amorphous oxide of Ga and Zn in the atomic ratio 2:1, O atom (bonded to 2 Ga and 1 Zn; 3.36 Å from the defect) at interstitial H (charge -1; as H on metal; nearest metals Ga at 1.7 Å, Ga at 1.8 Å, Zn at 2.7 Å, Zn at 3.0 Å and Ga at 3.1 Å) by DFT (r2SCAN) (remark: not checked against measurements; a learned potential made the glass; usually not the lowest form at this charge; without the cell's charged background, about 0.2 eV higher per unit of positive charge; with the core hole its sign may differ) → initial-state O 1s binding-energy shift (relative to its element's mean in the defect-free film) -0.32 eV, initial-state O 1s binding-energy shift (relative to the same atom without the defect) -0.06 eV
amorphous oxide of Ga and Zn in the atomic ratio 5:1, O atom (bonded to 2 Ga and 1 Zn; 3.73 Å from the defect) at interstitial H (charge -1; as a hydroxyl; nearest metals Ga at 2.3 Å, Ga at 2.6 Å, Ga at 2.7 Å, Zn at 3.0 Å and Ga at 3.2 Å) by DFT (r2SCAN) (remark: not checked against measurements; a learned potential made the glass; metals trap two of the electrons; includes a lasting rearrangement of the glass; without the cell's charged background, about 0.2 eV higher per unit of positive charge; with the core hole its sign may differ) → initial-state O 1s binding-energy shift (relative to its element's mean in the defect-free film) 0.41 eV, initial-state O 1s binding-energy shift (relative to the same atom without the defect) -0.04 eV
In-Ga-Zn oxide (amorphous, 2:3:1 metal atomic ratio), O atom (bonded to 1 In and 2 Ga; to 1 In, 2 Ga and 1 Zn without the defect; 3.19 Å from the defect) at interstitial H (charge +1; as a hydroxyl; nearest metals Ga at 2.3 Å, In at 2.6 Å, In at 2.7 Å, In at 2.9 Å and In at 2.9 Å) by DFT (r2SCAN) (remark: not checked against measurements; a learned potential made the glass; without the cell's charged background, about 0.2 eV higher per unit of positive charge; with the core hole its sign may differ) → initial-state O 1s binding-energy shift (relative to its element's mean in the defect-free film) 0.16 eV, initial-state O 1s binding-energy shift (relative to the same atom without the defect) 0.20 eV
amorphous oxide of In and Ga in the atomic ratio 2:1, O atom (bonded to 2 In and 1 Ga; 2.40 Å from the defect) at interstitial H (charge -1; as a hydroxyl; nearest metals In at 2.6 Å, In at 2.6 Å, Ga at 2.8 Å, Ga at 2.9 Å and In at 2.9 Å) by DFT (r2SCAN) (remark: not checked against measurements; a learned potential made the glass; it may ionize in a larger cell; metals trap two of the electrons, and in HSE06 such forms are almost never as stable as charge +1; includes a lasting rearrangement of the glass; without the cell's charged background, about 0.2 eV higher per unit of positive charge; with the core hole its sign may differ) → initial-state O 1s binding-energy shift (relative to its element's mean in the defect-free film) 0.05 eV, initial-state O 1s binding-energy shift (relative to the same atom without the defect) 0.00 eV
amorphous In-Zn oxide (In:Zn = 1:5), O atom (bonded to 1 In and 2 Zn; 3.64 Å from the defect) at interstitial H (charge -1; as a hydroxyl; nearest metals Zn at 2.4 Å, Zn at 2.5 Å, Zn at 2.7 Å, Zn at 2.8 Å and In at 2.8 Å) by DFT (r2SCAN) (remark: not checked against measurements; a learned potential made the glass; it may ionize in a larger cell; metals trap two of the electrons, and in HSE06 such forms are almost never as stable as charge +1; includes a lasting rearrangement of the glass; without the cell's charged background, about 0.2 eV higher per unit of positive charge; with the core hole its sign may differ) → initial-state O 1s binding-energy shift (relative to its element's mean in the defect-free film) -0.06 eV, initial-state O 1s binding-energy shift (relative to the same atom without the defect) 0.05 eV
amorphous oxide of In and Zn in the atomic ratio 2:1, O atom (bonded to 4 In; 3.77 Å from the defect) at an O vacancy (charge +2; the missing O was bonded to 3 In; nearest metals In at 2.1 Å, In at 2.5 Å, In at 2.8 Å, Zn at 3.0 Å and Zn at 3.3 Å) by DFT (r2SCAN) (remark: not checked against measurements; a learned potential made the glass; includes a lasting rearrangement of the glass; without the cell's charged background, about 0.2 eV higher per unit of positive charge; with the core hole its sign may differ) → initial-state O 1s binding-energy shift (relative to its element's mean in the defect-free film) -0.03 eV, initial-state O 1s binding-energy shift (relative to the same atom without the defect) -0.11 eV
amorphous oxide of In and Ga in the atomic ratio 3:1, O atom (bonded to 2 In and 2 Ga; 2.58 Å from the defect) at an O vacancy (charge 0; the missing O was bonded to 3 In and 1 Ga; nearest metals In at 1.8 Å, In at 2.0 Å, Ga at 2.1 Å, In at 2.7 Å and Ga at 3.7 Å) by DFT (r2SCAN) (remark: not checked against measurements; a learned potential made the glass; it may ionize in a larger cell; with the core hole its sign may differ) → initial-state O 1s binding-energy shift (relative to its element's mean in the defect-free film) 0.50 eV, initial-state O 1s binding-energy shift (relative to the same atom without the defect) 0.30 eV
amorphous oxide of In and Ga in the atomic ratio 1:5, O atom (bonded to 1 In and 2 Ga; 2.62 Å from the defect) at interstitial H (charge +1; as a hydroxyl; nearest metals Ga at 2.4 Å, Ga at 2.5 Å, In at 2.5 Å, Ga at 2.7 Å and Ga at 3.3 Å) by DFT (r2SCAN) (remark: not checked against measurements; a learned potential made the glass; without the cell's charged background, about 0.2 eV higher per unit of positive charge; with the core hole its sign may differ) → initial-state O 1s binding-energy shift (relative to its element's mean in the defect-free film) 0.32 eV, initial-state O 1s binding-energy shift (relative to the same atom without the defect) 0.16 eV
In-Ga-Zn oxide (amorphous, 10:1:1 metal atomic ratio), O atom (bonded to 3 In and 1 Ga; 2.74 Å from the defect) at an O vacancy holding two H (charge +2; as one H on metal and a hydroxyl; the missing O was bonded to 2 Ga and 1 Zn; nearest metals Ga at 1.8 Å, Zn at 1.9 Å, Ga at 2.8 Å, Ga at 3.2 Å and In at 3.5 Å) by DFT (r2SCAN) (remark: not checked against measurements; a learned potential made the glass; without the cell's charged background, about 0.2 eV higher per unit of positive charge; with the core hole its sign may differ) → initial-state O 1s binding-energy shift (relative to its element's mean in the defect-free film) 0.39 eV, initial-state O 1s binding-energy shift (relative to the same atom without the defect) 0.01 eV
low-density a-InGaZnO4 (ρ = 4.75 g/cm³), O atom (bonded to 1 Ga and 2 Zn; 3.34 Å from the defect) at interstitial H (charge -1; as a hydroxyl; nearest metals In at 2.5 Å, Zn at 2.7 Å, Zn at 2.7 Å, In at 3.6 Å and Ga at 3.6 Å) by DFT (r2SCAN) (remark: not checked against measurements; a learned potential made the glass; metals trap two of the electrons, and in HSE06 such forms are almost never as stable as charge +1; without the cell's charged background, about 0.2 eV higher per unit of positive charge; with the core hole its sign may differ) → initial-state O 1s binding-energy shift (relative to its element's mean in the defect-free film) -0.27 eV, initial-state O 1s binding-energy shift (relative to the same atom without the defect) -0.01 eV
amorphous In-Ga-Zn oxide (In:Ga:Zn = 1:3:6), O atom (bonded to 1 Ga and 3 Zn; 2.47 Å from the defect) at an O vacancy with one H 4.2 Å away (charge -1; as H on metal; the missing O was bonded to 1 Ga and 3 Zn; the metals nearest to the vacant site are Zn at 1.4 Å, Zn at 1.4 Å, Zn at 1.6 Å, Zn at 3.4 Å and Zn at 3.4 Å) by DFT (r2SCAN) (remark: not checked against measurements; a learned potential made the glass; metals trap two of the electrons, and in HSE06 such forms are almost never as stable as charge +1; without the cell's charged background, about 0.2 eV higher per unit of positive charge; with the core hole its sign may differ) → initial-state O 1s binding-energy shift (relative to its element's mean in the defect-free film) -0.21 eV, initial-state O 1s binding-energy shift (relative to the same atom without the defect) -0.35 eV
amorphous Ga-Zn oxide (Ga:Zn = 1:1), O atom (bonded to 2 Ga and 2 Zn; 2.99 Å from the defect) at an O vacancy holding one H (charge -1; as H on metal; the missing O was bonded to 2 Ga and 1 Zn; nearest metals Ga at 1.9 Å, Zn at 2.1 Å, Ga at 2.6 Å, Zn at 3.0 Å and Zn at 3.1 Å) by DFT (r2SCAN) (remark: not checked against measurements; a learned potential made the glass; metals trap two of the electrons; without the cell's charged background, about 0.2 eV higher per unit of positive charge; with the core hole its sign may differ) → initial-state O 1s binding-energy shift (relative to its element's mean in the defect-free film) 0.94 eV, initial-state O 1s binding-energy shift (relative to the same atom without the defect) -0.12 eV